| crystal | space group | theory | result |
|---|---|---|---|
| Co<sub>3</sub>RuAl<sub>4</sub> | No. 123 | r²SCAN | colour CIELAB (b*) 9; colour CIELAB (C*) 9 |
| B2CuRh5Sc2 | P4/mbm, no. 127 | r²SCAN | colour CIELAB (b*) 3; colour CIELAB (C*) 3 |
| Ni<sub>2</sub>GaO<sub>4</sub> | No. 227 | r²SCAN+U | colour CIELAB (L*) 35; colour CIELAB (a*) 34; colour CIELAB (b*) -2; colour CIELAB (C*) 34 |
| tetragonal Heusler Rh<sub>2</sub>MnSb | - | r²SCAN | colour CIELAB (C*) 3 |